Calculations on La2AuAg3 (Pmm2) (at 4 GPa) with DFT-HSE06 yield an electronic density of states near the Fermi level (within about 0.2 eV) of 0.658 states/eV per atom.

Calculations on SnRuGe (F-43m) with DFT-HSE06 yield a calculated energy gap of 0.0 eV.

Calculations on CaHg2 (Imma) with DFT-HSE06 (remark: doubtful) yield an electronic density of states near the Fermi level (within about 0.2 eV) of 0.401 states/eV per atom.

Calculations on Ru6GeSi2 (P-6, #174) with DFT-HSE06 yield an electronic density of states near the Fermi level (within about 0.2 eV) of 0.328 states/eV per atom.

Calculations on RbY2TlS4 (P-6m2) with DFT-PBEsol yield a c13 of 29.24 GPa, a c33 of 87.83 GPa, a c44 of 26.55 GPa, a polycrystalline Poisson's ratio ν (Hill average) of 0.261, an aggregate compressional wave velocity VP of 4.216 km s⁻¹ and a S-wave velocity of the polycrystalline material of 2.399 km s⁻¹.

Calculations on Zr2InGa (P4/mmm) with DFT-r2SCAN yield a formation energy from the elements of -0.5 eV/atom.

With DFT-r2SCAN, we obtain for RuAsTe (P2_1/c, #14) (under +3.6% shear between [100] and [010]) (remark: without LO-TO splitting) an ω_max(Γ) of 302 1/cm.

Calculations on TaIrSi (F-43m) (-4.5% uniaxial strain along [111], other dimensions held) with DFT-PBEsol yield a calculated energy gap of 0.6 eV.

Calculations on CuInSTe (I2_12_12_1, #24) with DFT-r2SCAN (remark: doubtful: the gap is so narrow that the bands may be inverted) yield an average electron effective mass of 0.05 mₑ.

With HSE06+D3, we obtain for berndtite (SnS2) (P-3m1, #164) (-1.6% biaxial strain parallel to (10-10)) a lowest zone-centre optic mode frequency (negative when imaginary) of 207.0 1/cm.

Calculations on PtAu (P4/nmm, #129) (superlattice period 2 + 2) with WC+SOC yield an electronic density of states near the Fermi level (within about 0.4 eV) of 0.781 states/eV per atom.

Calculations on LaPtZnAl2 (I4mm) with SevenNet-l3i5 (machine-learned potential) yield a formation energy from the elements of -0.8 eV/atom.

Calculations on Cu2SnSiAs4 (I-42m) with PET-OMAD-S (machine-learned potential) yield a bulk modulus B0 of 73 GPa.

Calculations on HfSnS2Se2 (Cm, #8) with rVV10 yield a bulk modulus B0 of 34 GPa.

With DFT-r2SCAN, we obtain for EuLiSF (P4/nmm, #129) a modulus of rigidity (Hill average) of 36.24 GPa, a VRH Young's modulus of 89.34 GPa, a c11 of 116.0 GPa, a c12 of 21.49 GPa, a c13 of 36.39 GPa and a c33 of 82.82 GPa.

With optPBE-vdW, we obtain for Ag3Ga (Pm-3m) a lowest zone-centre optic mode frequency (negative when imaginary) of 75.81 1/cm.

Calculations on Ga2TeS (R3m) (at 1 GPa) with rev-vdW-DF2 yield an atomic volume of 25 A^3/atom.

Calculations on CaAg3B (P-6m2, #187) with MACE-MPA-0 (machine-learned potential) yield a bulk modulus B0 of 61 GPa.

Calculations on Ag8CuNi (Cmmm, #65) (+3% biaxial strain parallel to (001)) with PET-OMAD-S (machine-learned potential) (remark: without LO-TO splitting) yield an ω_max(Γ) of 204 1/cm.

Calculations on hexagonal La2O3 (P-3m1, #164) (under +3.6% shear between [1-100] and [0001]) with DFT-PBEsol yield a lowest zone-centre optic mode frequency (negative when imaginary) of 103.7 1/cm, a mean κ_lat (T = 300 K) of 3.633 W/m-K, a phonon thermal conductivity perpendicular to the c-axis at 300 K of 3.685 W/m-K, a κph ∥ c at 300 K of 3.528 W/m-K and an average lattice thermal conductivity of the isotopically pure crystal at 300 K of 3.634 W/m-K.

Calculations on In2AlGaSbAs3 (Cm, #8) with DFT-r2SCAN (remark: without LO-TO splitting) yield an ω_max(Γ) of 331 1/cm.

Calculations on Hf2PtAl3 (Cmmm, #65) with DFT-PBEsol yield a formation energy from the elements of -0.6 eV/atom.

With optB88-vdW, we obtain for CdI2-type SiS2 ([11-20] axis strained by +1%, remaining dimensions unchanged) a ΔE vs. the undeformed cell of 0.995 meV per atom and a uniaxial stress σ (positive in tension) of 1.848 GPa.

With r2SCAN+D3(BJ), we obtain for Hg2Br3I (Cm, #8) (at p = 0.5 GPa) an atomic volume of 33 A^3/atom.